Simulation summary

optB88-vdW//r2SCAN+rVV10 gives the reaction [C4H9S]* + HfCp(OMe)3 → OMe* + [C4H9S]Hf(C5H5)(OMe)2 (HfCp(OMe)3 = (cyclopentadienyl)trimethoxohafnium) at a full inhibitor layer of butanethiol (bound by BuSH + OH* → C4H9S* + H2O; 3.3 per nm²) on amorphous HfO2 with 6.7 OH per nm² (1.19 nm² cell) (remark: not checked against measurements; from a constrained structure, not a true saddle; one patch of a glass that a learned potential made) an ETS relative to the separated reactants of -0.59 eV and an energy barrier with respect to the adsorbed state of 0.37 eV. transition-state theory on rev-vdW-DF2//r2SCAN+rVV10 gives the reaction C2H5O* → C2H4 + OH* at a full inhibitor layer of ethanol (bound by EtOH + OH* → C2H5O* + H2O; 5.7 per nm²) on native oxide of Co metal (wurtzite CoO(0001) model, 5.7 bridging OH groups per nm²) (1.40 nm² cell) (remark: r2SCAN+rVV10 missed its lab check on layers' densities and losses; the initial surface has a lower form; the reference surface relaxed to a lower form; this method nearly closes the oxide's gap; with estimated vibrations) a lg(k_forward/s⁻¹) at 250 °C of -4.2. transition-state theory on r2SCAN+rVV10 gives tricarbonyl(trimethylenemethane)ruthenium adsorbed on a full inhibitor layer of aniline (bound by aniline → C6H6N* + ½ H2; 2.7 per nm²) on bare tungsten(110) (1.48 nm² cell) (remark: not checked against measurements; with estimated vibrations) an Arrhenius desorption activation energy of the intact molecule at 250 °C of 0.61 eV, a log10 of the attempt frequency for molecular desorption in s⁻¹ at 250 °C of 17.6, a log10 of the rate coefficient for molecular desorption in s⁻¹ at 150 °C of 10.3, a log10 of the rate coefficient for molecular desorption in s⁻¹ at 250 °C of 11.7 and a log10 of the rate coefficient for molecular desorption in s⁻¹ at 350 °C of 12.6. transition-state theory on HSE06-D3(BJ)//r2SCAN+rVV10 gives bis(ethylcyclopentadienyl)ruthenium adsorbed on Ge(100) (2×1) reconstructed surface with every dimer atom capped by one H (1.28 nm² cell) (remark: not checked against measurements) an Arrhenius desorption activation energy of the intact molecule at 250 °C of 0.75 eV, a log10 of the rate coefficient for molecular desorption in s⁻¹ at 150 °C of 8.3, a log10 of the rate coefficient for molecular desorption in s⁻¹ at 250 °C of 10.1, a log10 of the rate coefficient for molecular desorption in s⁻¹ at 350 °C of 11.2 and a log10 of the rate coefficient for molecular desorption in s⁻¹ at 450 °C of 12.0. r2SCAN+rVV10 predicts that AlCl3 adsorbed on a full inhibitor layer of aniline (bound by aniline → C6H6N* + ½ H2; 2.6 per nm²) on bare Mo(110) (1.54 nm² cell) (remark: not checked against measurements) has a molecular E_ads, negative for exothermic adsorption of -1.89 eV. HSE06-D3(BJ)//r2SCAN+rVV10 gives the reaction O-[C3H9Si]* + ZnEt2 → O-ZnEt* + [C3H9Si]Et (ZnEt2 = diethylzinc) at a full inhibitor layer of (dimethylamino)trimethylsilane (bound by SiMe3(NMe2) + H* → SiC3H9* + C2H7N; 2.7 per nm²), less one molecule per cell, on amorphous Al2O3 with 7.2×10¹⁴ OH/cm² (1.11 nm² cell) (remark: not checked against measurements; one patch of a glass that a learned potential made; the slab has a lower form) an ETS relative to the separated reactants of 1.19 eV, an energy barrier with respect to the adsorbed state of 2.44 eV, an adsorbed-product state energy with respect to the isolated reactants of -0.11 eV and a ΔE_rxn (separated reactants → separated products) of 0.56 eV. transition-state theory on r2SCAN+rVV10 predicts that the reaction Hf(NMe2)4 → Hf(NMe2)3* + NMe2* (Hf(NMe2)4 = tetrakis(dimethylamido)hafnium) at a full inhibitor layer of pyridine (bound by pyridine → C5H4N* + H*; 2.0 per nm²) on model native oxide of Mo: a-MoO3, 4.1 OH nm⁻² (1.46 nm² cell, gas at 10 Pa) (remark: not checked against measurements; a structure isn't fully relaxed; a surface atom is drawn up, over an unknown barrier; from a constrained structure, not a true saddle; its electronic state is in doubt; one patch of a glass that a learned potential made; the product can fall back, so it assumes a further step that takes 1 s; with estimated vibrations) has a log10 of the net rate per site in s⁻¹ at 150 °C, for this reaction in the absence of competing ones of 3.3, a log10 of the net rate per site in s⁻¹ at 250 °C, for this reaction in the absence of competing ones of -0.4 and a log10 of the net rate per site in s⁻¹ at 350 °C, for this reaction in the absence of competing ones of -2.9. transition-state theory on rev-vdW-DF2//r2SCAN+rVV10 gives H2 adsorbed on amorphous WO3 with 4.1 OH per nm² (a model of tungsten's native oxide), carrying the product of O-H* + RuCp2 → O-Ru(C5H5)* + CpH (1.46 nm² cell) (remark: not checked against measurements; one patch of a glass that a learned potential made; the precursor's own reaction is doubtful) a log10 of the rate coefficient for molecular desorption in s⁻¹ at 150 °C of 12.2, a log10 of the rate coefficient for molecular desorption in s⁻¹ at 250 °C of 12.2, a log10 of the rate coefficient for molecular desorption in s⁻¹ at 350 °C of 12.2 and a log10 of the rate coefficient for molecular desorption in s⁻¹ at 450 °C of 12.1. r2SCAN+rVV10 gives the reaction [C4H10O3Si]H* + RuO4 → [C4H10O3Si]ORuO2(OH)* at a full inhibitor layer of butyltrihydroxysilane (bound by Si(nBu)(OH)3 → SiC4H11O3* + ½ H2; 5.6 per nm²) on clean (100) surface of TiN (1.78 nm² cell) a transition-state Bader charge of the reacting C atom of -0.06 e and a transition-state Bader charge of the reacting H atom of 0.44 e. transition-state theory on rev-vdW-DF2//r2SCAN+rVV10 predicts that bis(ethylcyclopentadienyl)ruthenium adsorbed on a full inhibitor layer of 1,2,4-triazole (bound by triazole → C2H2N3* + ½ H2; 5.4 per nm²), less one molecule per cell, on bare copper(111) (1.48 nm² cell, gas at 10 Pa) (remark: not checked against measurements; with estimated vibrations) has a log10(equilibrium coverage) of the molecularly adsorbed species at 250 °C, as a fraction of sites and with reactions neglected of -8.7. transition-state theory on r2SCAN+rVV10 gives the reaction RuO4 → RuO3* + O* at a full inhibitor layer of butyltrihydroxysilane (bound by Si(nBu)(OH)3 → SiC4H11O3* + ½ H2; 5.1 per nm²) on bare ruthenium(0001) (1.57 nm² cell, gas at 10 Pa) (remark: not checked against measurements; from a constrained structure, not a true saddle; other bonds change too; the adsorbed precursor is ionized, so this holds only at about one per cell; with estimated vibrations) a log10 of the net rate per site in s⁻¹ at 150 °C, for this reaction in the absence of competing ones of 4.3, a log10 of the net rate per site in s⁻¹ at 250 °C, for this reaction in the absence of competing ones of 4.3 and a log10 of the net rate per site in s⁻¹ at 350 °C, for this reaction in the absence of competing ones of 4.2. transition-state theory on ωB97M-V//r2SCAN+rVV10 predicts that tricarbonyl(trimethylenemethane)ruthenium adsorbed on a full inhibitor layer of butylphosphonic acid (bound by BuPO3H2 + OH* → PC4H10O3* + H2O; 4.7 per nm²) on amorphous Ta2O5 with 4.7×10¹⁴ OH/cm² (1.27 nm² cell, gas at 10 Pa) (remark: not checked against measurements; one patch of a glass that a learned potential made; the slab has a lower form; with estimated vibrations) has a log10(equilibrium coverage) of the molecularly adsorbed species at 250 °C, as a fraction of sites and with reactions neglected of -8.4. optB88-vdW//r2SCAN+rVV10 predicts that dicobalt hexacarbonyl tert-butylacetylene adsorbed on a full inhibitor layer of (dimethylamino)trimethylsilane (bound by SiMe3(NMe2) + H* → SiC3H9* + C2H7N; 0.7 per nm²) on methyl-functionalized amorphous SiO2 (model of SiOCH) with 2.8 Si-CH3/nm² and 1.4 OH/nm² (1.45 nm² cell) (remark: not checked against measurements; one patch of a glass that a learned potential made; the slab may have a lower form) has a molecular E_ads, negative for exothermic adsorption of -1.04 eV. optB88-vdW//r2SCAN+rVV10 gives the reaction MoO2Cl2 → MoOCl2* + O* at a full inhibitor layer of (dimethylamino)trimethylsilane (bound by SiMe3(NMe2) → SiC5H14N* + ½ H2; 0.9 per nm²) on pristine NiSi(010) in the Pnma setting, where b is the smallest lattice parameter (1.13 nm² cell) (remark: not checked against measurements; the slab has a lower form) an adsorbed-product state energy with respect to the isolated reactants of -2.76 eV. RPBE//r2SCAN+rVV10 gives the reaction pyridine → C5H4N* + H* (by C-H scission, with the H going to the surface's N) on bare cubic TaN(100), distorted (1.54 nm² cell) (remark: r2SCAN+rVV10 missed its lab check on barriers; a structure isn't fully relaxed; its electronic state is in doubt; the ideal slab's distortion is peculiar to this cell) an energy barrier with respect to the adsorbed state of 1.74 eV and an ETS relative to the separated reactants of 1.16 eV. r2SCAN+rVV10 predicts that the reaction Ru(EtCp)2 → C14H17Ru* + H* (by C-H scission; Ru(EtCp)2 = bis(ethylcyclopentadienyl)ruthenium) at a full inhibitor layer of bis(dimethylamino)dimethylsilane (bound by SiMe2(NMe2)2 → SiC6H17N2* + ½ H2; 0.7 per nm²) on bare Co(0001) (1.47 nm² cell) (remark: not checked against measurements; the inhibitors move aside, over an unknown barrier) has an energy barrier with respect to the adsorbed state of 0.33 eV. optB88-vdW//r2SCAN+rVV10 gives the reaction Hf(NMe2)4 → Hf(NMe2)3* + NMe2* (Hf(NMe2)4 = tetrakis(dimethylamido)hafnium) at a full inhibitor layer of ethanol (bound by EtOH → C2H5O* + H*; 5.1 per nm²), less one molecule per cell, on bare C54-TiSi2(001) (1.57 nm² cell) (remark: not checked against measurements; the slab has a lower form) an adsorbed-product state energy with respect to the isolated reactants of 0.29 eV.